First-principles data

Si(111):F with one F per top Si, etch step (*Si)3Si• + C2F6(g) → (*Si)3SiF + CF3(CF2)(g) (the dangling bond taking F from C2F6), 1.15 nm² surface cell
functional: transition-state theory on HSE06-D3(BJ)//r2SCAN+rVV10 with a ωB97M-V cluster correction
remark: r2SCAN+rVV10 missed its lab check on barriers; semilocal DFT tends to lower or remove radicals' barriers
log10 of the rate of crossing the barrier in s⁻¹ (from the gas at 1 Torr, per free site, 25 °C): -17.8
log10 of the rate of crossing the barrier in s⁻¹ (from the gas at 1 Torr, per free site, 250 °C): -9.0
log10 of the rate of crossing the barrier in s⁻¹ (from the gas at 1 Torr, per free site, 600 °C): -4.1
log10 of the rate constant of crossing the barrier in s⁻¹ (from the adsorbed state, 25 °C): -9.3
log10 of the rate constant of crossing the barrier in s⁻¹ (from the adsorbed state, 250 °C): 0.3

α-cristobalite SiO2(101) with 4.9 F per nm², etch step (*O)SiF3 + H(g) → *OH + SiF3(g) (H• breaking the last Si-O back bond, from the O side; once the site has reacted with 2 HF), 1.63 nm² cell
functional: transition-state theory on HSE06-D3(BJ)//r2SCAN+rVV10 with a CCSD(T) cluster correction
remark: this method missed its lab check on barriers; a lower path may exist; semilocal DFT tends to lower or remove radicals' barriers
log10 of the rate of crossing the barrier in s⁻¹ (from the gas at 1 Torr, per free site, 25 °C): -27.6
log10 of the rate of crossing the barrier in s⁻¹ (from the gas at 1 Torr, per free site, 250 °C): -13.5
log10 of the rate of crossing the barrier in s⁻¹ (from the gas at 1 Torr, per free site, 600 °C): -6.0